When Pb2NiWO6 (lead nickel tungstate) (Fm-3m) is calculated with r²SCAN (remark: doubtful), the direction-averaged hole mass m_h (harmonic mean) is 0.712 m_e.

We ran GGA-PBE on InGa2N3 (Cm) (-2% biaxial strain in the (100) plane) and found that its direction-averaged hole mass m_h (harmonic mean) is 0.214 m_e, its total energy per atom referenced to zero strain is 11.80 meV per atom and its average in-plane stress (σ_xx + σ_yy)/2 (tensile > 0) is -7.259 GPa.

When chalcopyrite beryllium silicon nitride (I-42d) is calculated with LDA (remark: doubtful), the direction-averaged hole mass m_h (harmonic mean) is 0.687 m_e.

When ordered In0.5Ga1.5O3 (Cm) (at 12 GPa) is calculated with GGA-PBEsol (remark: doubtful), the direction-averaged hole mass m_h (harmonic mean) is 0.893 m_e.